First-principles data

r2SCAN run on amorphous InGaZnO4, In atom (bonded to 6 O; 3.40 Å from the defect) at interstitial H (charge -1; as H on metal; nearest metals Ga at 1.6 Å, Ga at 2.6 Å, In at 2.7 Å, Zn at 2.9 Å and Ga at 3.0 Å) (remark: such values missed their lab check, which had only other elements; a learned potential made the glass; usually not the lowest form at this charge; the sign means little, as η is near 1) finished: indium-115 quadrupolar coupling C_Q = 138 MHz, ηQ = 0.91
ωB97M-V//ωB97X-D3(BJ) run on gaseous TiF2(OH), name: difluoro(hydroxo)titanium finished: titanium 3d content of the orbital containing the added electron in the relaxed negative ion = 65 %, titanium 4s content of the orbital containing the added electron in the relaxed negative ion = 31 %, rms radius of the added electron's orbital at the anion equilibrium geometry = 1.7 angstrom
r2SCAN run on CaNi2Si [P63/mmc] (remark: not checked against measurements) finished: Fermi surface area (both spin channels included) = 30.6 Å⁻², average Fermi velocity = 6.35 ×10⁵ m/s, electronic density of states at the Fermi energy, N(EF) = 0.538 states/(eV atom)
PBEsol ΔSCF on r2SCAN+rVV10 geometries run on bare NiSi(010), in the setting Pnma, whose b is the shortest axis, C atom (bonded to 3 H and C; one of 2 alike) of intact adsorbed acetylacetone (enol), coverage 0.89 per nm² (remark: not checked against measurements; the thin slab distorts; the surface is metastable, as it has a lower form) finished: core-level C 1s binding-energy shift (relative to C bonded to 3 H and C in gaseous Hacac, 1.50 Å from its heavy neighbour, after adding the adsorbate-free surface's work function) = -1.06 eV
RPBE ΔSCF on r2SCAN+rVV10 geometries run on clean Cu(111) surface, Sn atom (bonded to 3 Cu of the surface) of reacted SnI4 (split into I2Sn (on Cu) and 2 × I (on Cu)), areal coverage of 1.14 per square nanometer (remark: its lab check passed, but had no case like this; its calibration, in a metal, may not carry over; other products may be lower) finished: Sn 3d5/2 XPS peak position on a Fermi-referenced binding-energy scale calibrated with one measured line = 485.58 eV
RPBE//rev-vdW-DF2 run on the reaction Ir(MeCp)(chd)* → Ir(MeCp)* + chd* on Ir(111), chd: 1,3-cyclohexadiene (remark: the path may rise further; only an estimate, as no saddle converged) finished: transition-state level on the energy profile, with the gas-phase reactant as zero = 2.16 eV
transition-state theory on r2SCAN+rVV10 run on clean Ru(0001) surface, reaction HfCp(NMe2)3 → C11H22HfN3* + H* (by C-H scission; HfCp(NMe2)3 = (cyclopentadienyl)tris(dimethylamido)hafnium) at a full inhibitor layer of 2,2,6,6-tetramethyl-3,5-heptanedione (enol) (bound by Hthd → C11H19O2* + ½ H2; 1.9 per nm²), lateral cell area 1.57 nm², under 10 Pa of gas (remark: not checked against measurements; a product has no bond to the surface, and might desorb; with estimated vibrations) finished: log10 of the reverse rate constant in s⁻¹ at 250 °C = 7.0
HSE06 (relaxed in HSE06) run on interstitial H in amorphous In-Ga-Zn-O with an In:Ga:Zn atomic ratio of 2:1:2 (remark: a learned potential made the glass; not checked against measurements; leaves out levels buried in the valence band; some of its traps are shallow in r2SCAN, and may ionise in a larger cell) finished: standard deviation over sites of the filled Kohn-Sham defect level (charge -1, as a hydroxyl beside two trapped electrons) = 0.32 eV
harmonic transition-state theory on rev-vdW-DF2 run on cyclo[CCCHCHCH]* → CHCHCHCC* on Si-terminated NbSi2(10-12) (remark: this method missed its lab check on barriers) finished: log10(k_−1/s⁻¹), reverse step, T = 300 °C = -2.7
binary-encounter-Bethe (BEB) theory on Hartree-Fock orbitals with an ωB97M-V threshold run on gaseous AlMe(SH), name: methyl(sulfanyl)aluminium (remark: not checked against measurements) finished: total electron-impact ionization cross section Q_ion(8 eV) = 0.132 Å², total electron-impact ionization cross section Q_ion(10 eV) = 0.571 Å², total electron-impact ionization cross section Q_ion(12 eV) = 1.34 Å², total electron-impact ionization cross section Q_ion(15 eV) = 2.78 Å², total electron-impact ionization cross section Q_ion(20 eV) = 5.47 Å², total electron-impact ionization cross section Q_ion(30 eV) = 8.57 Å²
r2SCAN on r2SCAN+rVV10 geometries run on Si2N2O in non-crystalline form, reaction Si-O + H2O → Si-OH + H-O of one molecule with one Si-O bond, attack at Si bearing 2 O and 2 N, leaving O attached to 2 Si with a bond angle of 89°, at one 1.67 Å bond selected for a low-energy product (remark: barely checked against measurements; a learned potential made the glass; probably about 0.2 eV too low, to judge by coupled cluster on molecules; the highest of 2 saddles) finished: relative TS energy ΔETS (w.r.t. the gas-phase reactant and guest-free glass) = 1.60 eV, E_act with respect to the molecule's most favorable state next to the bond = 1.30 eV
PBEsol run on Sn on an Al site at the Σ5 (310)[001] symmetric tilt grain boundary of θ-phase CuAl2, 1 solute atom per 0.91 nm² (remark: not checked against measurements) finished: solute-induced change in the work of separation per solute atom in the Rice-Wang model, solute staying where cleavage leaves it (negative = embrittling) = -0.43 eV